Computed values

Task: estimate the r2SCAN meta-GGA result for K2O8SSe (space group P1, triclinic).
Answer: Debye temperature from elastic wave velocities 255.9 K

Task: estimate the r2SCAN+rVV10 result for the (1 1 0) surface plane of AlO4W (space group C2/m, monoclinic) (4.8 Å film).
Answer: calculated band gap Eg 1.31 eV